Computed values

| Crystal | Symmetry | System | Method | Remark | Result |
|---|---|---|---|---|---|
| Al4 Ni3 Ru2 Ti1 | P4mm | (1 1 0)-oriented surface, film thickness 4.2 Å | r2SCAN meta-GGA | - | E_vac − E_F 4.64 eV |
| C4 Mo1 Ti2 V1 | R3m | (11-20)-oriented surface, film thickness 7.5 Å | r2SCAN meta-GGA | - | surface energy σ 3.20 J/m² |
| TaCo4Al5 | P4/mmm | (110) surface, 6.0 Å film | r2SCAN meta-GGA | - | calculated bandgap 0.00 eV |
| Ca2Ru3CoB4 | P-4m2 | N substituting for B (next to 4 Ru), 1 in 16 | BEEF-vdW | doubtful: it includes the strain energy of another functional's geometry | energy of substitution 0.56 eV |
| SrPt2Ge | P63/mmc | (10-10) surface, 11.3 Å film | HSE06 hybrid DFT | - | calculated bandgap 0.00 eV |
| ZnSiO3 (zinc metasilicate) | Ibam | - | DD-r²SCANH | - | calculated largest energy gap near the Fermi level 7.738 eV; calculated HOMO-LUMO gap 7.738 eV |
| HgZnSSe | R3m | (11-20) surface, 4.0 Å film | r2SCAN meta-GGA | - | calculated bandgap 2.14 eV |
| Co5 Ir1 Ni1 | I4mm | (1 0 0)-oriented surface, film thickness 6.3 Å | BLYP | - | E_vac − E_F 3.78 eV |
| SnGeO4 | C2/m | neutral O vacancy (next to 1 Ge and 2 Sn), 36-atom cell | HSE06 hybrid DFT | - | mean radial shift ⟨Δr⟩ of the defect's first neighbours (negative if inward) -0.024 Å; greatest distance moved by any host atom 0.208 Å |
| Ga1 Ir1 Ru1 V1 | F-43m | (1 1 0)-oriented surface, film thickness 8.5 Å | DFT (PBEsol) | - | E_vac − E_F 4.70 eV |
| Ba1 Ca1 Ge2 Zn2 | P-3m1 | (11-20)-oriented surface, film thickness 4.3 Å | DFT (PBEsol) | doubtful | E_vac − E_F 2.96 eV |
| In1 La3 Pt3 Sn2 | Amm2 | - | r²SCAN+SOC | - | DOS near E_F (about ±0.4 eV) 0.381 states/eV per atom |
| Al5 As3 Sb2 | R3m | (11-20)-oriented surface, film thickness 8.3 Å | DFT (PBEsol) | - | VBM depth below vacuum 5.12 eV |
| Ga1 Ni9 Sc2 | P4/mmm | Cu-on-Ni substitution (Cu_Ni) (site 3 of 4), site fraction 1/36 | r²SCAN+rVV10 | doubtful: it includes the strain energy of another functional's geometry | energy of substitution 0.16 eV |
| HfTiMnRh | P4mm | - | HSE06 hybrid DFT | - | DOS near E_F (about ±0.4 eV) 0.201 states/eV per atom |
| SrAuBi | F-43m | (110) surface, 12.5 Å film | r2SCAN meta-GGA | - | VBM depth below vacuum 3.65 eV |